Simulation summary

## TiAg5 (P4/mmm)
LDA (VWN) results
density of electronic states g(E) within roughly 0.2 eV on either side of the Fermi level: 0.700 states/eV per atom

## L12 AuCu3 (Pm-3m)
MS-B86bl results
density of electronic states g(E) within roughly 0.2 eV on either side of the Fermi level: 0.259 states/eV per atom
Fermi velocity averaged over the Fermi surface: 8.566 10⁵ m/s

## Ti6C (Cmmm), at the lattice parameters of Ti6O
PBEsol+U results
density of electronic states g(E) within roughly 0.2 eV on either side of the Fermi level: 0.785 states/eV per atom

## AgAcPH (P4/nmm), +1.2% shear strain between [100] and [001]
GGA-PBEsol results
density of electronic states g(E) within roughly 0.2 eV on either side of the Fermi level: 0.029 states/eV per atom
strain energy Es: 0.502 meV atom⁻¹
shearing stress (τ): 0.740 GPa

## HfGeS2 (R-3m)
r²SCAN results
density of electronic states g(E) within roughly 0.2 eV on either side of the Fermi level: 0.433 states/eV per atom
Fermi velocity averaged over the Fermi surface: 6.602 10⁵ m/s
ħω_p (directional average): 4.954 eV
unscreened plasma energy in the basal plane: 5.487 eV
free-carrier plasma energy in the c direction: 3.664 eV
⟨ρλ⟩ (orientational average): 14.07 10⁻¹⁶ Ω m²

## ZrTiTe4 (P2/m), +3.6% shear strain between [010] and [100]
DFT-LDA results
remark: doubtful
density of electronic states g(E) within roughly 0.2 eV on either side of the Fermi level: 0.350 states/eV per atom

## Zr5Mo (C2/m)
optB88-vdW results
density of electronic states g(E) within roughly 0.2 eV on either side of the Fermi level: 1.338 states/eV per atom

## YbNi2Si2 (I4/mmm), -0.75% equibiaxial strain in (100)
r²SCAN results
density of electronic states g(E) within roughly 0.2 eV on either side of the Fermi level: 1.319 states/eV per atom
strain energy Es: 1.268 meV atom⁻¹
average in-plane normal stress (+ tensile, − compressive): -1.889 GPa

## PtGeTe (Pmn21)
r²SCAN results
density of electronic states g(E) within roughly 0.2 eV on either side of the Fermi level: 0.133 states/eV per atom
ħω_p (directional average): 2.126 eV
⟨ρλ⟩ (orientational average): 66.33 10⁻¹⁶ Ω m²

## MnCo (P-6m2)
DFT-LDA results
density of electronic states g(E) within roughly 0.2 eV on either side of the Fermi level: 1.231 states/eV per atom
Fermi velocity averaged over the Fermi surface: 3.330 10⁵ m/s

## hcp aluminum (P63/mmc), [0001] axis strained uniaxially by -1.6%
GW (G₀W₀@PBEsol) results
remark: doubtful: the k-mesh, or the interpolation on it, may be too coarse
density of electronic states g(E) within roughly 0.2 eV on either side of the Fermi level: 0.402 states/eV per atom

## Pd3Ir3GeSi2 (P-6)
r²SCAN results
density of electronic states g(E) within roughly 0.2 eV on either side of the Fermi level: 0.615 states/eV per atom

## MoP (molybdenum phosphide) (P-6m2)
vdW-DF-C09 results
density of electronic states g(E) within roughly 0.2 eV on either side of the Fermi level: 0.388 states/eV per atom
Fermi velocity averaged over the Fermi surface: 6.238 10⁵ m/s
ħω_p (directional average): 5.502 eV
unscreened plasma energy in the basal plane: 5.193 eV
free-carrier plasma energy in the c direction: 6.073 eV
⟨ρλ⟩ (orientational average): 11.20 10⁻¹⁶ Ω m²

## Pt3Rh (Pm-3m), on the lattice of Mn3Rh
HSE results
density of electronic states g(E) within roughly 0.2 eV on either side of the Fermi level: 0.914 states/eV per atom
Fermi velocity averaged over the Fermi surface: 5.863 10⁵ m/s

## Al4NP2Sb (P3m1)
r2SCAN+SOC results
density of electronic states g(E) within roughly 0.2 eV on either side of the Fermi level: 0.079 states/eV per atom

## WMo3C4 (P-6m2)
GGA-PBEsol results
density of electronic states g(E) within roughly 0.2 eV on either side of the Fermi level: 0.209 states/eV per atom
GH: 265.6 GPa
E_VRH: 647.0 GPa
single-crystal elastic constant C11: 671.0 GPa
single-crystal elastic constant C12: 229.4 GPa
single-crystal elastic constant C13: 186.2 GPa

## CaAuSb (P63mc)
GGA-PBEsol results
density of electronic states g(E) within roughly 0.2 eV on either side of the Fermi level: 0.062 states/eV per atom
GH: 32.68 GPa
E_VRH: 83.77 GPa
single-crystal elastic constant C11: 131.9 GPa
single-crystal elastic constant C12: 72.14 GPa
single-crystal elastic constant C13: 39.11 GPa

## Ti3InN (Pmmm)
mBEEF results
density of electronic states g(E) within roughly 0.2 eV on either side of the Fermi level: 0.660 states/eV per atom

## BaRu2Sb2 (I4/mmm)
revTPSS results
density of electronic states g(E) within roughly 0.2 eV on either side of the Fermi level: 0.397 states/eV per atom

## V3Co4Zn (R-3m)
r²SCAN results
density of electronic states g(E) within roughly 0.2 eV on either side of the Fermi level: 0.605 states/eV per atom
spin polarisation of the electronic states near the Fermi level: 98.53 %
maximum local spin moment: 1.430 μ_B

## NbInSn (Cmcm)
r2SCAN+SOC results
density of electronic states g(E) within roughly 0.2 eV on either side of the Fermi level: 0.336 states/eV per atom

## RhCu2In (I-4m2)
DFT-LDA results
density of electronic states g(E) within roughly 0.2 eV on either side of the Fermi level: 0.338 states/eV per atom
Fermi velocity averaged over the Fermi surface: 7.523 10⁵ m/s

## NbAg5 (P4/mmm)
HISS results
density of electronic states g(E) within roughly 0.2 eV on either side of the Fermi level: 0.468 states/eV per atom

## ZnInGaGeN4 (Pm)
GGA-PBEsol results
density of electronic states g(E) within roughly 0.2 eV on either side of the Fermi level: 0.021 states/eV per atom